DFT results

PBE0-D3(BJ) predicts that the gas-phase reaction TiF3 → TiF2 + F has a Ti-L bond length in the reactant (L = leaving ligand, bound through F) of 1.770 Å, a total Wiberg-Mayer bond order to the leaving ligand of 0.83, a compliance-based force constant of the bond that breaks of 420 N/m, a net Bader charge on the leaving group in the reactant of -0.68 e and a ΔE<sub>elec</sub> for dissociation into unrelaxed fragments of 614 kJ/mol.